HSEsol predicts that the (101) CaNi4Sn2 surface (I4/mcm) (t_film = 5.4 Å) has an electronic DOS in a window of about ±0.2 eV centered on the Fermi energy of 0.367 states/eV per atom.

mBEEF predicts that the (11-20) MgInVCl6 surface (P312) (t_film = 12.6 Å) has a magnetic moment of 0.22 Bohr magnetons per atom.

WC predicts that a film with its surfaces parallel to the (001) planes of Co2Pt (roughly 11 Å in thickness, outermost Co sites occupied by Ni) has an electronic DOS in a window of about ±0.2 eV centered on the Fermi energy of 1.185 states/eV per atom, a spin polarization near the Fermi level of -67.31 % and a maximum local spin moment of 1.818 μB.

HISS gives the (100) Si7C surface (I-42m) (t_film = 5.2 Å) an ionization potential (IP) of 4.64 eV.

MVS predicts that a neutral vacant Co site in NbCo2Al3 (P4/mmm) (simulation box of 24 atoms) has an electronic DOS in a window of about ±0.4 eV centered on the Fermi energy of 0.519 states/eV per atom.

r2SCAN gives Sc2Co3In (P6_3/mmc) (remark: doubtful) an elastic stiffness coefficient c44 of 12.67 GPa, a largest normal-mode wavenumber at the simulation cell's Brillouin-zone center of 284.6 cm-1, a ν_VRH of 0.368, an isotropic aggregate VP of 4.850 km/s, a polycrystalline transverse sound velocity of 2.215 km/s and an elastic-constant Debye temperature TD of 295.3 K.

HSE06 gives K2PdSe2 (Immm) a theoretical max. energy gap near EF of 1.681 eV and a theoretical highest occupied to lowest unoccupied eigenvalue gap of 1.681 eV.

r2SCAN predicts that the (100) surface of ZrCoSi (P4/nmm) (13.0 Å film) has a work function φ of 3.90 eV.

r2SCAN+rVV10 predicts that a sheet of InSbS4 (P2/m) (1 layer) has an electron affinity of 5.89 eV.

PBEsol gives a film with its surfaces parallel to the (001) planes of ScZr8 (roughly 9 Å in thickness, outermost Sc sites occupied by Lu) a mean distance to the closest neighbouring atom of 3.003 Å, a height difference Δz between the highest and lowest atoms of 7.086 Å and a distance from a substituted site to the nearest host atom in the film of 3.201 Å.

vdW-DF3-opt2 gives the (010) CaY3Bi4 surface (P2/c) (t_film = 8.8 Å) (remark: doubtful: it includes the strain energy of another functional's geometry) a surface energy of 0.85 J m-2.

r2SCAN gives Mn at the vanadium position in K2H2VOF5 (C2/c) (substitution level 1/4) a theoretical max. energy gap near EF of 1.746 eV and a theoretical highest occupied to lowest unoccupied eigenvalue gap of 0.324 eV.

SevenNet-0 (machine-learned potential) gives Rh substituting for Al (4-fold site) in rhombohedral Al4C3 (R-3m) (1 in 28) a substitution energy E_sub of 1.51 eV.

HSE06 gives the (010) BaPtAuBiSb surface (P2_1/m) (t_film = 4.8 Å) a theoretical Eg of 0.00 eV.

PBEsol gives the (110) surface of YPtGa4 (Cmcm) (8.1 Å film) a theoretical Eg of 0.00 eV.

r2SCAN gives ZrIr2Pt (P4/mmm) a cell length a of 3.999 Å and a unit-cell parameter c of 3.918 Å.

PET-OMat-S (machine-learned potential) predicts that Tl5Br4I (C2/m) has an isotropic shear modulus μ (Hill approximation) of 6.51 GPa, a polycrystalline Young's modulus (Hill) of 17.17 GPa, a ν_VRH of 0.318, an isotropic aggregate VP of 2.002 km/s, a polycrystalline transverse sound velocity of 1.034 km/s and an elastic-constant Debye temperature TD of 100.7 K.

r2SCAN gives Ge at the Al position (5-fold site) in LaCoAl6 (P4/mmm) (substitution level 1/24) a cell length a of 4.201 Å, a unit-cell parameter c of 8.348 Å, an average of the 5 shortest interatomic distances from the doping site of 2.627 Å and an atomic volume change ΔΩ/Ω0 of -0.525 %.

LDA gives Si at the Ga position in InGeGaTe3 (P3m1) (substitution level 1/4) (remark: doubtful: it includes the strain energy of another functional's geometry) a substitution energy E_sub of 0.65 eV.

WC gives the (010) double perovskite Ca2CrSbO6 surface (t_film = 8.3 Å) a magnetic moment of 0.17 Bohr magnetons per atom.

MACE-MPA-0 (machine-learned potential) gives a neutral O self-interstitial in In2GaAlO6 (P1) (supercell size: 30 atoms, reference: pure elements) a formation enthalpy of 1.10 eV.

HSE06 predicts that a neutral O vacancy (next to 1 Zr) in La6ZrO12 (R-3) (38-atom cell) has an electronic DOS in a window of about ±0.4 eV centered on the Fermi energy of 0.731 states/eV per atom.

r2SCAN gives Sc at the Y position (site 2 of 2) in Y3GeTe2 (C2/m) (substitution level 1/18) an electronic DOS in a window of about ±0.4 eV centered on the Fermi energy of 0.330 states/eV per atom.

r2SCAN gives MgAg5Bi2Se8 (P1) (small pair separation) an electronic DOS in a window of about ±0.4 eV centered on the Fermi energy of 0.499 states/eV per atom.